DFT results

According to rMGGAC, a substitutional lead impurity at the silicon site (site 2 of 2) in monoclinic SiSe2 (silicon diselenide) (space group P21/c, #14) (sublattice concentration 1/8) (remark: doubtful) has a computed maximum bandgap in the neighbourhood of the Fermi energy of 1.339 eV. In experiments on undoped SiSe2 (phase not stated), the band gap is 2.4 eV.

According to HSE06 hybrid DFT, hexagonal LaH3 (lanthanum trihydride) (space group P63/mmc, #194) has a length of lattice vector a of 3.976 Å, a lattice parameter c of 7.145 Å, a D_calc of 4.818 g/cc, an average distance from each atom to its closest neighbor of 2.253 Å and an average distance from H to its 9 nearest neighbors of 2.498 Å. Experimentally, LaH3 (face-centred cubic, Fm-3m) has a density of 5.36 g/cm³.